{"formula": "Hg2CrO4", "case": "2D sheet", "xc": "AM05", "remark": "doubtful: it relaxed to a cell whose proportions differ from the given one's by over 8%", "electron affinity (EA) [eV]": 5.48}